Calculations on a Zn atom (bonded to 4 O; to 5 O without the defect; 2.18 Å from the defect) at an O vacancy holding two H (charge 0; as two H on metals; the missing O was bonded to 2 In and 1 Zn; nearest metals In at 2.1 Å, In at 2.1 Å, Zn at 2.2 Å, In at 3.2 Å and Zn at 3.2 Å) in In-Ga-Zn oxide (amorphous, 5:1:3 metal atomic ratio) with r2SCAN (remark: such values missed their lab check; a learned potential made the glass) yield a quadrupole coupling C_Q of ⁶⁷Zn of -24.9 MHz and a field-gradient asymmetry η of 0.50.
Calculations on a C atom (in C3H6O2; bonded to 3 H and C) of reacted EtCOOH (inserted into a surface Si-Si bond) on H-terminated Si(100)-(2×1) (one H per dimer atom) (adsorption density 0.85 nm⁻²) with r²SCAN ΔSCF on r²SCAN+rVV10 geometries (remark: not checked against measurements; other products may be lower) yield a core-level C 1s binding-energy shift (relative to C bonded to 3 H and C in gaseous EtCOOH) of -0.96 eV, an initial-state part of the C 1s shift (relative to C bonded to 3 H and C in gaseous EtCOOH) of 0.47 eV and a final-state (screening) part of the C 1s shift (relative to C bonded to 3 H and C in gaseous EtCOOH) of -1.43 eV.
Calculations on an adatom of Al on free-standing monolayer 1T-PtSe2 with r²SCAN+rVV10 yield a most stable charge with Fermi level in mid gap of 0.00 e.
With HSE06, we obtain for a Hf atom (bonded to 7 O at 2.04 to 2.36 Å; 5.4 Å into the amorphous HfO2 from the interface) in a stack of amorphous HfO2 on amorphous SiO2 (model 2) (remark: one small model of the interface) an intrinsic-atomic-orbital (IAO) charge of Hf (ground state) of 1.57 e.
Calculations on interstitial Cl in alpha-AlF3 (R-3c) with G0W0@r²SCAN + r²SCAN relaxation energies (remark: a lower state may be missing; an unsure finite-size correction; the carriers may be the host's own; a charge may not be stable; the host's gap may be too narrow; the guest may have taken a host atom's site; not converged with the cell's size; not checked against measurements) yield a transition level above valence band (+3/+2) of 2.47 eV.
With r²SCAN+rVV10, we obtain for CO adsorbed on the bare a-InGaZnO4 surface (a = amorphous) (molecularly adsorbed at 0.86 per nm²) (remark: one small patch, and a learned potential made the glass; a bond of the surface opens) a net Bader charge on the adsorbate of 0.20 e and a vacuum level shift on adsorption of 0.50 eV.
Calculations on diffusion of Ge along the fcc Cu Σ5 (310)[001] symmetric tilt GB with r2SCAN (remark: this method missed its lab check) yield an activation energy including any defect formation (along [001]) of 0.83 eV, an activation energy including any defect formation (along [1-30]) of 1.24 eV, an activation energy in the easiest direction minus the bulk's of -0.92 eV and an activation energy in the easiest direction minus the bulk's, plus the segregation energy of -1.31 eV.
Calculations on [GeF3(OH)2]⁻ + H2O = [GeF3(OH)3]²⁻ + H⁺ (aqueous) with LC-ωPBE-D3(BJ)/SMD//B3LYP-D4 with no outer waters and a literature proton hydration energy (remark: the same calculation in ωB97M-V/SMD missed its lab check; the method's mean absolute error on like measurements is 4.1 log units) yield a pKa at 25 °C of 15.2.
Calculations on the reaction (Cp)* → cyclo[CCHCHCHCH]* + H* on Hf/N-terminated HfN(100) with harmonic transition-state theory on RPBE//rev-vdW-DF2 (remark: the program warned about an electronic state) yield a log10 of the forward rate constant in s⁻¹ (200 °C) of -3.2, a log10 of the forward rate constant in s⁻¹ (300 °C) of -0.5, a log10 of the forward rate constant in s⁻¹ (400 °C) of 1.3 and a log10 of the backward rate constant in s⁻¹ (300 °C, per site at unit coverages) of 1.2.
Calculations on a carbon-on-sulfur substitution (C_S) in 2H-WS2 (2H polytype, at the measured lattice, charge 0, C3v symmetry, local vibrational mode: the highest of 2, 2-fold degenerate) with r2SCAN yield a share of the mode's kinetic energy (on the defect's C) of 0.96.
With RPBE//rev-vdW-DF2, we obtain for CH3O(ads) → CH3(ads) + O(ads) on the Mo(321) surface (remark: not checked against measurements) a reaction energy (each species adsorbed separately) of -1.22 eV.
With r²SCAN + T-matrix and Boltzmann transport, we obtain for a boron-on-phosphorus substitution (B_P) in GaP (charge -2, defect conc. 1E20 cm-3, w/o free-carrier scattering) (remark: this method missed its lab check on dopants that give free carriers; the defect's scattering is probably a little low) a lattice thermal conductivity at 300 K (free paths limited by boundaries to 20 nm) of 7.13 W/(m K), a lattice thermal conductivity at 300 K (free paths limited by boundaries to 100 nm) of 18.2 W/(m K) and a lattice thermal conductivity at 300 K (free paths limited by boundaries to 1000 nm) of 45.8 W/(m K).
Calculations on a Zn atom (bonded to 5 O; to 4 O without the defect; 3.47 Å from the defect) at interstitial H (charge -1; as a hydroxyl; nearest metals Ga at 2.3 Å, Zn at 2.4 Å, Ga at 2.7 Å, Ga at 2.8 Å and Zn at 2.9 Å) in a-GaZnO (Ga:Zn = 1:2) with HSE06 on r²SCAN geometries (remark: such values missed their lab check; a learned potential made the glass; metals trap two of the electrons, and in HSE06 such forms are almost never as stable as charge +1) yield a quadrupole coupling C_Q of ⁶⁷Zn of -17.6 MHz.
With HISS, we obtain for oxygen vacancy near the Si4O5N2/Si(001) interface (d = 3.4 Å from interface 2 into a-Si4O5N2, local coordination 2 × Si) (remark: one site in one model; the same calculation in HSE06 missed its lab check) an effective correlation energy U (charge +1) of -1.15 eV.
Calculations on alpha-Al3Y with r²SCAN+SOC + Boltzmann transport (remark: the same calculation in r2SCAN missed its lab check) yield an electron mean free path at 295 K, as ρλ over the phonon-limited resistivity (along a) of 11.5 nm, an electron mean free path at 295 K, as ρλ over the phonon-limited resistivity (along c) of 11.9 nm, a current-weighted electron mean free path at 295 K (along a) of 12.5 nm and a current-weighted electron mean free path at 295 K (along c) of 12.9 nm.
With transition-state theory with Eckart tunneling on PBE0-D3(BJ)//ωB97X-D3(BJ), we obtain for the gas-phase reaction MoOF4 + Si(OCH3)(OSiH3)3 → MoO(OSi(OSiH3)3)F3 + CH3F (second reactant: a molecular model of a methoxy group; surface modeled: silica) (remark: not checked against measurements) a log10 of the rate constant in cm³ molecule⁻¹ s⁻¹ (100 °C, high-pressure limit) of -43.9, a log10 of the rate constant in cm³ molecule⁻¹ s⁻¹ (200 °C, high-pressure limit) of -38.0, a log10 of the rate constant in cm³ molecule⁻¹ s⁻¹ (300 °C, high-pressure limit) of -34.1 and a log10 of the rate constant in cm³ molecule⁻¹ s⁻¹ (400 °C, high-pressure limit) of -31.3.